{"formula": "orthorhombic VMgO3", "sg": "Cmcm", "case": "+2.4% biaxial strain in the (100) plane, other dimensions held", "xc": "CAM-B3LYP", "highest spin magnetic moment among all atomic sites [μ_B]": 1.013}
{"formula": "monoclinic Fe7Si2O12", "sg": "C2/c", "xc": "HSE", "highest spin magnetic moment among all atomic sites [μ_B]": 4.013}
{"formula": "Sn2MnSe3S3", "sg": "Cm", "case": "+1.5% biaxial strain in the (001) plane, other dimensions held", "xc": "HSE", "highest spin magnetic moment among all atomic sites [μ_B]": 3.757}
{"formula": "hexagonal BiAuEu", "sg": "P6_3/mmc", "xc": "r²SCAN", "highest spin magnetic moment among all atomic sites [μ_B]": 6.560}